Q: What does DFT-LDA give for Ge1 Ni1 Pd1 Si1(100) in #31 (6.9 Å film) (remark: doubtful: it includes the strain energy of another functional's geometry)?
A: The E_surf is 1.84 J/m2.

Q: What does PET-OMAD-S (machine-learned potential) give for Ga1 N3 Sc2(10-10) in #164 (5.4 Å film)?
A: The E_surf is 2.11 J/m2.

Q: What does PBEsol+SOC give for the (10-11) surface of trigonal Te in P3221 (8.4 Å film)?
A: The E_surf is 0.33 J/m2.

Q: What does PET-OMAD-S (machine-learned potential) give for As2 Ga2 In1 P1(100) in #119 (6.1 Å film)?
A: The E_surf is 0.67 J/m2.